First-principles data

crystal & space group & measured & theory & remark & ΔH$_f$ [eV atom⁻¹] \\
\hline
NbTi2Te2Se4 & C2/m & - & r²SCAN+SOC & doubtful: it includes the strain energy of another functional's geometry & -1.01 \\
CoIrO$_6$Sr & P312 & - & r²SCAN & - & -1.46 \\
Cd2SiGeP4 & I-4 & - & HSE06 & - & -0.21 \\
B$_4$Hf$_5$N$_4$Sn$_3$ & Cm & - & r²SCAN & doubtful: it includes the strain energy of another functional's geometry & -0.74 \\
Cs$_4$O$_4$Rh & C2/m & - & SCAN & doubtful: it includes the strain energy of another functional's geometry & -1.34 \\
Fe$_4$HfTa$_4$Ti$_7$ & C2/m & - & PBEsol & doubtful: it relaxed to a cell whose proportions differ from the given one's by over 8% & -0.13 \\
ScHf4N4 & I4/m & - & PBEsol & - & -1.75 \\
Cu$_2$O$_4$Y & I4$_1$/a & - & r²SCAN & - & -1.94 \\
N$_6$ScY$_2$Zr$_3$ & C2/m & - & BEEF-vdW & doubtful: it includes the strain energy of another functional's geometry & -1.75 \\
In$_3$Ni & P4$_2$/mnm & - & r²SCAN & - & -0.10 \\
KTe$_4$Y & P4/nbm & - & WC & doubtful: it includes the strain energy of another functional's geometry & -0.93 \\
HgAlGa3Sb4Te & Pm & - & r²SCAN & - & -0.22 \\
CdK$_4$MgSn$_2$ & P$\bar{6}$m2 & - & PBEsol & - & -0.18 \\
Cl$_5$Cs$_2$GeI & I4mm & - & PET-OMat-S (machine-learned potential) & - & -1.48 \\
diindium pentatelluride(II) & - & In2Te5 (phase not stated): formation enthalpy = -175.3 kJ/mol (298.15 K) & MS-PBEl & doubtful: it includes the strain energy of another functional's geometry & -0.22 \\
Hf2Zr2TaNb3Sn4 & C2 & - & optPBE-vdW & - & -0.30 \\
BaGa$_4$Pd$_3$ & P4/mmm & - & r²SCAN+D3(BJ)-ATM & - & -0.58 \\
CaS$_2$Y & P6$_3$/mmc & - & LDA & doubtful: it includes the strain energy of another functional's geometry & -2.27 \\
AlN$_3$Ti$_4$ MAX phase & - & - & r²SCAN & - & -1.65 \\
Pb8Sn2Se6Te3S & Pm & - & PBEsol & - & -0.46 \\
As$_2$O$_6$Sr & P6$_3$/mcm & - & r²SCAN+D3(BJ) & - & -1.98 \\
NiRh$_3$Ru$_4$ & P$\bar{6}$m2 & - & HSE06 & doubtful: it includes the strain energy of another functional's geometry & 0.06 \\
In$_7$Te$_{10}$ & R32 & - & PBEsol & - & -0.26 \\
GeTiV & Pnma & - & rMS-RPBEl & doubtful: it includes the strain energy of another functional's geometry & -0.63 \\